orthorhombic Si2CN4(100) on tetragonal TiAl(101); r2SCAN+rVV10 (remark: this method missed its lab check); bulk-crystal DC dielectric constant of the film material in the thickness direction 5.17; optical dielectric constant of the film's bulk crystal along the film normal 2.85
film of H-phase Ti2AlN(0001) on rhombohedral AgScO2(0001); r2SCAN+rVV10 with HSE06 band edges (remark: this method failed a lab check: a barrier's change between two metals on one substrate); n-SBH 2.72 eV; p-SBH 0.80 eV